{"compound": "cubic AlAgBaH6", "space_group": "No. 216", "system": "Cd_Al defect, 1 in 4", "method": "LDA", "DOS near EF (about ±0.4 eV) [states/eV per atom]": 0.093}
{"compound": "(10-11) rhombohedral Fe6Nb7 surface", "space_group": "No. 166", "system": "12.6 Å film", "method": "r²SCAN", "magnetization M [μ_B/atom]": 1.06}
{"compound": "monoclinic TaAg2CuSSe3", "space_group": "No. 8", "method": "PET-OMat-S+D3(BJ) (machine-learned potential)", "Voigt–Reuss–Hill shear modulus [GPa]": 15.49, "VRH Young's modulus [GPa]": 39.83, "Γ-point frequency of the computational cell's topmost phonon branch [cm^-1]": 374.9, "formation energy referenced to the R3m phases of Ag3TaSSe3 and Cu3TaSSe3 [meV atom⁻¹]": -7.798, "ν_VRH": 0.285, "longitudinal wave velocity of the polycrystalline aggregate [km s⁻¹]": 2.940}
{"compound": "rhombohedral ordered K2.5Li0.5Sb", "space_group": "No. 166", "method": "GGA-PBEsol", "average volume per atom [A^3/atom]": 36.9}
{"compound": "HgAsP", "space_group": "P3m1", "system": "(11-20) surface, 10.5 Å film", "method": "mBEEF", "remark": "doubtful: it includes the strain energy of another functional's geometry", "γ_surf [J/m^2]": 0.38}
{"compound": "triclinic Zn10Cu2Zr", "space_group": "No. 2", "system": "Mg_Zn defect (10-fold site), 1 in 20", "method": "r²SCAN", "a-axis lattice constant [Å]": 5.023, "b-axis length [Å]": 6.558, "cell parameter along the c axis [Å]": 6.636, "mean distance between the dopant and its 10 nearest neighbours [Å]": 2.633, "change in average atomic volume [%]": 1.702}
{"compound": "orthorhombic La3CaSe4", "space_group": "No. 65", "system": "V_Se^{×} defect (next to 1 Ca and 5 La), 32-atom cell, from the pure elements", "method": "r2SCAN+D3(BJ)-ATM+SOC", "remark": "doubtful: it includes the strain energy of another functional's geometry", "formation energy [eV]": 5.13}
{"compound": "rhombohedral TiLaO3", "space_group": "No. 167", "system": "Cl_O defect, 1 in 18", "method": "MS1", "DOS near EF (about ±0.4 eV) [states/eV per atom]": 0.512}
{"compound": "monoclinic Mo3Ta5", "space_group": "No. 12", "method": "GGA-PBEsol", "Debye temperature from elastic constants [K]": 311.3}
{"compound": "Ti2Mo2S7Te", "space_group": "P3m1", "system": "Bi substituting for Ti (3-fold site), 1 in 8", "method": "LDA", "remark": "doubtful", "total magnetic moment per cell [Bohr magnetons]": 0.002}
{"compound": "trigonal CoLaPoO6", "space_group": "No. 149", "method": "r²SCAN", "minimum optical phonon frequency ω_min at the Γ point (imaginary modes negative) [cm^-1]": 115.1}
{"compound": "Sr3Cu2Sn4", "space_group": "C2/m", "method": "GGA-PBEsol", "DOS near EF (about ±0.2 eV) [states/eV per atom]": 0.505}
{"compound": "tetragonal PdKCsH4", "space_group": "No. 119", "system": "H_i^{×} defect, 56-atom cell, from the pure elements", "method": "MACE-MPA-0 (machine-learned potential)", "formation energy [eV]": 0.42}
{"compound": "rhombohedral ZrSnCl6", "space_group": "No. 148", "system": "Ag_Sn defect, 1 in 4", "method": "r²SCAN", "substitution energy [eV]": 2.08}
{"compound": "BaGa2Ge2", "space_group": "P-3m1", "system": "(10-11) surface, 13.4 Å film", "method": "r²SCAN", "DOS near EF (about ±0.2 eV) [states/eV per atom]": 0.105}
{"compound": "YbPdIr", "space_group": "Imma", "method": "HSE06", "DOS near EF (about ±0.4 eV) [states/eV per atom]": 0.323}
{"compound": "tetragonal AlCaSi", "space_group": "No. 109", "system": "Ge_Si defect, 1 in 10", "method": "MS0", "remark": "doubtful: it includes the strain energy of another functional's geometry", "substitution energy [eV]": -0.25}
{"compound": "rhombohedral ordered Sn0.125Ge0.875", "space_group": "No. 146", "system": "V_Ge^{×} defect (site 3 of 3), 32-atom cell, Ge-rich", "method": "GGA-PBEsol", "formation energy [eV]": 0.62}
{"compound": "orthorhombic Cu10MgSr", "space_group": "No. 47", "system": "Cu_i^{×} defect, 24-atom cell", "method": "GGA-PBEsol", "DOS near EF (about ±0.4 eV) [states/eV per atom]": 0.336}
{"compound": "rhombohedral Sb", "system": "Y_Sb defect, 3.12% Y", "method": "r²SCAN", "a-axis lattice constant [Å]": 4.344, "cell parameter along the c axis [Å]": 11.53, "mean distance between the dopant and its 6 nearest neighbours [Å]": 3.166, "change in average atomic volume [%]": -0.560}
{"compound": "1T'-TaTe2", "space_group": "No. 12", "method": "rVV10", "DOS near EF (about ±0.4 eV) [states/eV per atom]": 0.419}
{"compound": "(10-10) hexagonal Al3PtY3Si2 surface", "space_group": "No. 189", "system": "17.8 Å film", "method": "r²SCAN", "γ_surf [J/m^2]": 1.19}
{"compound": "monoclinic Nb2MnS6", "space_group": "No. 12", "method": "r2SCAN+rVV10", "remark": "not the ground state", "magnetization M [μ_B/atom]": 0.32}
{"compound": "monoclinic Al8Cd2Sb2AsP5Se2", "space_group": "No. 6", "method": "r²SCAN", "formation energy from the elements [eV per atom]": -0.59}
{"compound": "InSiCN", "space_group": "P3m1", "method": "SCAN+rVV10", "calculated band gap [eV]": 1.89}
{"compound": "(001) tetragonal Cu2Pd surface", "space_group": "No. 139", "system": "13.4 Å film", "method": "r²SCAN", "work function φ [eV]": 4.41}
{"compound": "(11-20) 2H-CuYO2 surface", "space_group": "No. 194", "system": "7.0 Å film", "method": "HSE06", "IP [eV]": 4.93}
{"compound": "tetragonal ordered SrTa0.5Nb0.5O3", "space_group": "No. 123", "system": "V_O^{×} defect (next to 1 Nb and 1 Ta), 30-atom cell", "method": "r²SCAN", "average outward relaxation of the first-neighbor shell around the defect [Å]": -0.095, "maximum host-atom displacement [Å]": 0.158}
{"compound": "tetragonal PtVHf2N", "space_group": "No. 123", "system": "Hf_V^{×} defect, 30-atom cell", "method": "TM", "DOS near EF (about ±0.4 eV) [states/eV per atom]": 0.592, "electron spin polarization in an energy window around EF [%]": -20.28, "total magnetic moment per cell [Bohr magnetons]": 4.103, "largest atomic spin magnetic moment [Bohr magnetons]": 0.929}
{"compound": "trigonal MnBaP2Se8", "space_group": "No. 147", "system": "Si_P defect, 1 in 6", "method": "r2SCAN+rVV10", "remark": "doubtful: the moment doesn't fit the electron count, so bands are partly filled on this k-mesh", "calculated energy gap between occupied and unoccupied states [eV]": 0.000}
{"compound": "Ti3Co5Al2", "space_group": "P4/mmm", "system": "(101) surface, 11.4 Å film", "method": "r²SCAN", "remark": "doubtful", "γ_surf [J/m^2]": 2.82}
{"compound": "Ti5Sn3", "space_group": "P63/mcm", "system": "Pb substituting for Ti (8-fold site), 1 in 20", "method": "r2SCAN+rVV10+SOC", "substitution energy [eV]": 3.25}